We ran r2SCAN+rVV10 on the reaction O-H* + AlCl3 → O-AlCl2* + HCl (first ligand exchange) on 2×1-reconstructed silicon (100) surface with each dimer capped by one OH and one H, every OH at the same end along the row (1.18 nm² cell) and found that its TS bond length of the new H-Cl bond is 1.67 Å, its TS bond length of the new Al-O bond is 1.83 Å, its saddle-point distance R(O···H) of the bond broken in the reaction is 1.09 Å and its saddle-point distance R(Al···Cl) of the bond broken in the reaction is 2.67 Å.
We ran r²SCAN on Sc3GaC (Pm-3m) (r2SCAN structure) (remark: its Fermi surface is small, so slight doping could change this greatly) and found that its ρ₀λ product (constant mean free path approximation) is 251 ×10⁻¹⁶ Ω m².